Calculated properties

compound, symmetry, case, theory, remark, result
orthorhombic LiCH3Se3, Pna2_1, -, r2SCAN+D3(BJ), doubtful, reciprocal of the direction-averaged inverse hole effective mass 2.328 m_0
Bi2Te3, -, 2D form, SCAN, doubtful, reciprocal of the direction-averaged inverse hole effective mass 0.356 m_0
tetragonal NaNbO2S, P4/mmm, at 10 GPa, BLYP, doubtful, reciprocal of the direction-averaged inverse hole effective mass 0.207 m_0
tetragonal ScLuAl2O6, I-42m, -, r2SCAN meta-GGA, -, reciprocal of the direction-averaged inverse hole effective mass 1.176 m_0
trigonal SbBN2, P-3m1, -, rev-vdW-DF2, -, reciprocal of the direction-averaged inverse hole effective mass 0.593 m_0
rhombohedral InScZnO4, R3m, -1% biaxial strain in the (0001) plane, DFT-LDA, -, reciprocal of the direction-averaged inverse hole effective mass 1.671 m_0; strain energy E_s 2.952 meV/atom; average in-plane stress (tensile positive) -3.663 GPa
SbTaCl8, Cmmm, -, PBE+D3(BJ), -, reciprocal of the direction-averaged inverse hole effective mass 0.838 m_0
tetragonal SrPbZr2O6, P4/mmm, on the lattice of SrPbTi2O6, SCAN, doubtful, reciprocal of the direction-averaged inverse hole effective mass 0.660 m_0